Calculated properties

Within r2SCAN+rVV10 with HSE06 band edges, the tetragonal ZrS(001)/trigonal CaSb₂O₆(10-12) interface (remark: this method failed a lab check: a barrier's change between two metals on one substrate) is found to have a Schottky barrier Φn of 0.0786 eV and a Schottky barrier Φp of 4.73 eV.
Within r2SCAN+rVV10 with HSE06 band edges, Ir(001) on a Zr-terminated SrZrO₃(010) substrate is found to have a Schottky barrier Φn of 2.75 eV.
NiSi₂ deposited on Si(111) was studied in r2SCAN with HSE06 band edges, where its Schottky barrier Φn equals 0.608 eV and its Schottky barrier Φp equals 0.511 eV. In the lab, NiSi2 on Si shows a Schottky barrier for electrons of 0.66 eV (300 K, n-type) and a Schottky barrier for holes of 0.45 eV (film, (100) face, p-type, epitaxial, 7-fold {111}A interface).
the hexagonal AuSn(10-11)/monoclinic V₂O₅(001) interface was studied in r2SCAN+rVV10 with HSE06 band edges (remark: this method failed a lab check: a barrier's change between two metals on one substrate), where its Schottky barrier Φn equals 0.315 eV and its Schottky barrier Φp equals 2.52 eV.
Within r2SCAN+rVV10 with HSE06 band edges, Os(0001) on a MgWO₄(010) substrate is found to have a Schottky barrier Φn of 0.753 eV.
monolayer GaSe in contact with Ti(10-10) was studied in r2SCAN+rVV10 with HSE06 band edges (remark: the sheet didn't stay whole; this method failed a lab check: a barrier's change between two contacts, against spectra), where its Schottky barrier Φn equals 1.93 eV and its Schottky barrier Φp equals 1.06 eV.
Fm-3m VH2(111) on R-3m NiCl2(0001) was studied in r2SCAN+rVV10 with HSE06 band edges (remark: this method failed a lab check: a barrier's change between two metals on one substrate), where its Schottky barrier Φn equals 1.19 eV and its Schottky barrier Φp equals 3.05 eV.
monolayer HfS₂ in contact with ZrSiSe was studied in r2SCAN+rVV10 with HSE06 band edges (remark: this method failed a lab check: a barrier's change between two contacts, against spectra), where its Schottky barrier Φn equals 0.281 eV and its Schottky barrier Φp equals 1.77 eV.